With optB88-vdW, we obtain for MgZn5S2Se2Te2 [C2, no. 5] (remark: doubtful: it includes the strain energy of another functional's geometry) an excess enthalpy over a mechanical mixture of Imm2 Mg3SSeTe and Imm2 Zn3SSeTe of -9.633 meV per atom.